| crystal | space group | case | functional | remark | result |
|---|---|---|---|---|---|
| indium zinc oxide (amorphous, 1 In per 5 Zn) | - | Zn atom (bonded to 4 O; to 5 O without the defect; 2.42 Å from the defect) at an O vacancy (charge 0; the missing O was bonded to 4 Zn; nearest metals Zn at 1.7 Å, Zn at 1.7 Å, Zn at 1.8 Å, Zn at 2.4 Å and Zn at 3.2 Å) | r2SCAN | such values missed their lab check; a learned potential made the glass | ⁶⁷Zn quadrupole coupling C_Q (eQV_zz/h) 40.6 MHz; asymmetry parameter of the nuclear quadrupole interaction 0.07 |
| hexagonal molybdenum phosphide | P-6m2, no. 187 | Sc solute, chemical-potential range limited by precipitation of the pure elements or by vacancies forming spontaneously, without other compounds as competing phases | RPBE on r2SCAN geometries | the same calculation in r2SCAN missed its lab check; this route is in doubt | Mo-rich equilibrium activation enthalpy of diffusion via V_Mo, with its most stable site as the zero of energy 5.78 eV; P-rich equilibrium activation enthalpy of diffusion via V_Mo, with its most stable site as the zero of energy 4.52 eV |
| clean (001)-oriented monoclinic HfO2 surface | - | F atom (in BF2; bonded to B, and to Hf of the surface) of reacted BF3 (split into BF2 (on Hf and O) and F (on Hf)), areal coverage of 0.95 per square nanometer | r2SCAN on r2SCAN+rVV10 geometries | the surface is metastable, as it has a lower form; other products may be lower | F Bader charge (ground state) -0.81 e; final-state Bader charge of F, including the core-hole charge -0.03 e; number of electrons gained by the adsorbate on core-hole formation from Bader analysis, which overestimates the charge transfer 0.21 |
| amorphous In-Ga oxide (In:Ga = 2:1) | - | O atom (bonded to 2 In and 2 Ga; 2.63 Å from the defect) at an O vacancy (charge +2; the missing O was bonded to 2 In and 1 Ga; nearest metals Ga at 2.0 Å, In at 2.0 Å, In at 2.5 Å, In at 3.4 Å and In at 3.4 Å) | r2SCAN | not checked against measurements; a learned potential made the glass; without the cell's charged background, about 0.2 eV higher per unit of positive charge; with the core hole its sign may differ | initial-state chemical shift of the O 1s binding energy from its mean in the defect-free film 0.23 eV; initial-state oxygen 1s core-electron binding energy minus that of the same atom without the defect 0.47 eV |
| amorphous Ga2O3 | - | Ga atom (bonded to 5 O at 1.88 to 2.00 Å), defect-free, quenched sample 6 | LAK on r2SCAN geometries | such values missed their lab check; a learned potential made the glass | C_Q(⁷¹Ga) 7.4 MHz |
| aqueous cleavage of the Si-O bond of Si(CH=CH2)(CH3)2-OSiH3 (a cluster model of a silylated oxide or low-k film) by water | - | in neat water with 3 additional explicit waters, direct route without adduct formation | LC-ωPBE-D3(BJ)/SMD//B3LYP-D4 | this method missed its lab check | Gibbs free energy of association of the separated reactants into the reactant complex at 25 °C 20.9 kJ mol⁻¹; ΔG_TS vs. isolated reactants (Si–O formation + Si–O scission + 4 H transfers, T = 25 °C) 136.9 kJ mol⁻¹; ΔG(separated reactants → product complex) at 25 °C 30.6 kJ mol⁻¹ |
| cubic molybdenum | Im-3m, no. 229 | Mn_Mo-H_i pair, 108-atom host supercell | r2SCAN | not checked against measurements; the functionals find different magnetic states; this functional magnetizes the host in some of these cells, perhaps spuriously; only an order of magnitude, with no vibrational entropy | base-10 logarithm of the mass-action constant for pair formation at 100 °C (dilute solution, concentrations per host atom) 4.3; base-10 logarithm of the mass-action constant for pair formation at 400 °C (dilute solution, concentrations per host atom) 2.7 |
| hydroxylated (101) face of α-cristobalite SiO2 with 4.9 OH nm⁻² present as single silanols | - | band of the O-H stretch of OH bonded to Si (one mode per cell) at the reacting site after the step O-HfCl3* + glycol → O-HfCl2(OCH2CH2OH)* + HCl (earlier: HfCl4 binds at O-H and loses Cl as HCl), computational cell 1.6 nm² in area | r2SCAN+rVV10 | the product may have lower forms | average interatomic distance in the bonds that stretch 0.962 Å; Cartesian interatomic force constant along the bond 49.6 eV/Å² |
| PH3 on an otherwise clean Ag(111) surface | - | associative (non-dissociative) adsorption at 0.87 nm⁻² | RPBE | - | d_min(P_ads-Ag_surf) 2.63 Å |
| H_i near the SiO2/Si-strained Si0.5Ge0.5(001) interface | - | host a-SiO2, depth from interface 2: 1.1 Å, bonded neighbors: 2 Si at q = +1, 1 Si at q = -1 | r2SCAN | one site in one model; shallow levels aren't counted; its rebonding leaves an atom further out short of a bond; its depth differs with its charge | stable charge state at the VBM of Si0.5Ge0.5 0.00 e; charge state with the lowest formation energy for E_F at the CBM of Si0.5Ge0.5 -1 e |
| amorphous In-Zn oxide (In:Zn = 2:1) | - | O atom (bonded to 3 In and 1 Zn; 3.02 Å from the defect) at an O vacancy (charge +2; the missing O was bonded to 3 In and 1 Zn; nearest metals In at 2.3 Å, In at 2.5 Å, In at 2.6 Å, In at 2.8 Å and Zn at 2.9 Å) | r2SCAN | such values missed their lab check; a learned potential made the glass; includes a lasting rearrangement of the glass | ¹⁷O quadrupolar coupling constant C_Q -1.45 MHz; asymmetry parameter of the nuclear quadrupole interaction 0.05 |
| C substituting for Ga near the Si3N4/GaN interfaces on both polar faces | - | distance from interface 1 0.5 Å, within GaN, (0001) Ga-face in contact with Si3N4 | r2SCAN | one site in one model; one charge is only metastable; the same calculation in HSE06 missed its lab check | +1/0 trap level above the GaN valence band edge 2.63 eV |